{"formula": "cubic Ir7Pt", "sg": "Fm-3m", "case": "neutral antisite Ir on the Pt sublattice, 32-atom cell", "xc": "MS-B86bl", "electronic DOS in a window of about ±0.4 eV centered on the Fermi energy [states/eV per atom]": 0.990}
{"formula": "monoclinic In3Ga3P2Sb4", "sg": "Cm", "xc": "mBEEF", "electronic DOS in a window of about ±0.4 eV centered on the Fermi energy [states/eV per atom]": 0.089}
{"formula": "tetragonal CaPdAl6", "sg": "P4/mmm", "case": "In replacing Pd, 1 in 4", "xc": "r2SCAN", "electronic DOS in a window of about ±0.4 eV centered on the Fermi energy [states/eV per atom]": 0.236}
{"formula": "hexagonal LaZnSi", "sg": "P63/mmc", "xc": "r2SCAN", "electronic DOS in a window of about ±0.4 eV centered on the Fermi energy [states/eV per atom]": 0.566}